Calculations on a (10-10) slab of AgTi3Te6 (space group #148) (7.6 Å slab) with HSE12s yield an E_vac − E_F of 4.8 eV.
With rMS-RPBEl, we obtain for S-site Sb (next to 1 Hf and 2 Zr) in Zr3HfS4Se4 (space group #143) (1/12 substitution) (remark: doubtful: it includes the strain energy of another functional's geometry) a ΔE_sub of 3.1 eV.
Calculations on the (100) surface of Au2AgIn2 (space group Pmmn) (9.2 Å film) with OFR2 yield a DOS near E_F (about ±0.2 eV) of 0.345 states/eV per atom.
Calculations on Cu3Ni4Co (space group #156) with r2SCAN yield a heat of formation of 0.0 eV atom⁻¹.
With r²SCAN+SOC, we obtain for a (001) slab of ε1-copper germanide (4.5 Å slab) (remark: doubtful) a DOS near E_F (about ±0.2 eV) of 0.316 states/eV per atom.
Calculations on Cu8Ti (space group #139) with r²SCAN-L yield a DOS near E_F (about ±0.4 eV) of 0.652 states/eV per atom.
With TM, we obtain for Cr substituting for Fe in Fe2AlGe (space group Fm-3m) (1 in 16) (remark: doubtful) a net spin magnetisation per cell of 3.248 Bohr magnetons.
With r2SCAN, we obtain for a (11-20) slab of Ni2Pt2Co (space group #160) (6.6 Å slab) a net spin moment of 0.9 μB/atom.